Calculated properties

MACE-MPA-0 (machine-learned potential) run on monoclinic TiNi3GeSi3 (Pm) finished: polycrystalline shear modulus in the Voigt-Reuss-Hill approximation = 48.73 GPa, Young's modulus (Voigt–Reuss–Hill average) = 131.1 GPa, polycrystalline Poisson's ratio ν (Hill average) = 0.345, polycrystalline P-wave velocity = 5.898 km s⁻¹, transverse wave speed c_T in a polycrystalline solid = 2.869 km s⁻¹, θ_D from elastic constants = 404.5 K